Simulation summary

## bare Cu(111), C atom (in CH3; bonded to 3 H, and to 3 Cu of the surface) of the adsorbed product of the step AlMe3 → AlMe2* + Me*, coverage 1.14 per nm²
PBEsol ΔSCF on r2SCAN+rVV10 geometries results
remark: its lab check passed, but had no case like this; the product may have lower forms
EB(C 1s) (EF = 0, calibrated to one experimental line): 283.75 eV